Within scalar-relativistic r2SCAN, the magnesium–selenium neutral-atom pair in isolation (lowest electronic state found, head-on collision, by centre-of-mass energy) (remark: not checked against measurements) is found to have a minimum interatomic separation R_min in a collision at 1 eV of 1.758 angstrom, a minimum interatomic separation R_min in a collision at 3 eV of 1.663 angstrom, a minimum interatomic separation R_min in a collision at 10 eV of 1.469 angstrom, a minimum interatomic separation R_min in a collision at 30 eV of 1.207 angstrom, a minimum interatomic separation R_min in a collision at 100 eV of 0.910 angstrom and a minimum interatomic separation R_min in a collision at 300 eV of 0.689 angstrom.
Within scalar-relativistic Hartree-Fock, an isolated pair of neutral He and Cr atoms (lowest electronic state found, head-on collision, by centre-of-mass energy) (remark: not checked against measurements) is found to have a minimum interatomic separation R_min in a collision at 1000 eV of 0.2161 angstrom and a minimum interatomic separation R_min in a collision at 3000 eV of 0.1133 angstrom.